crystal, symmetry, system, functional, remark, interaction energy of the pair (negative for attraction) [eV]
intermetallic Mg9AlPd4Cu2, P1, two dopants in close proximity, PBEsol, doubtful: the reference from which the result counts may be unsound, 0.094
Ta12Ag2Ir13, Fmm2, middle pair, PET-OMAD-S (machine-learned potential), "doubtful: the cells may differ in a second way, such as a distortion that only some of them made, so their differences needn't come from the stated change", 0.014
Mg2Ga10B3N3P12, Cm, far pair, HSE06, doubtful: it includes the strain energy of another functional's geometry, 1.681
intermetallic Ta4CdRh11, P4/mmm, intermediate defect pair, WC, doubtful: it includes the strain energy of another functional's geometry, 0.000
MoGe5N8, Pm, intermediate defect pair, TPSS, doubtful: it includes the strain energy of another functional's geometry, -0.577
Be25As2Te27, R3m, far configuration, r2SCAN, "doubtful: the cell, or its vacuum, may be too small for this result", -0.269
CuMo7N8, P3m1, close pair, vdW-DF3-opt1, doubtful: it includes the strain energy of another functional's geometry, -0.347
Ti8Ta2Al4C5Cl, Pm, close pair, PBEsol, doubtful, 0.310
Ga12Al6O2N13As3, Cm, two dopants in close proximity, HSEsol, doubtful: it includes the strain energy of another functional's geometry, -1.662
Mg3Pb12Te2S10Se3, Cm, two dopants in close proximity, TM, doubtful: it includes the strain energy of another functional's geometry, -0.170
Hf2ZrTiAsS7, P1, middle pair, rev-vdW-DF2, doubtful: it includes the strain energy of another functional's geometry, -0.081
Se18S8I, P1, far configuration, r2SCAN+rVV10, doubtful: it includes the strain energy of another functional's geometry, -0.264
strontium gallium aluminum silicide (Sr2Ga6Al7Si), P1, far configuration, HSE12s, doubtful: it includes the strain energy of another functional's geometry, 0.000
intermetallic Y7TaIr6Au2, I4mm, two dopants in close proximity, HSE06, doubtful: it includes the strain energy of another functional's geometry, -0.694
Cd6SnSi5P9As3, P1, intermediate defect pair, HISS, doubtful: it includes the strain energy of another functional's geometry, -0.077
ReSi5N8, P1, middle pair, WC, doubtful: it includes the strain energy of another functional's geometry, -1.102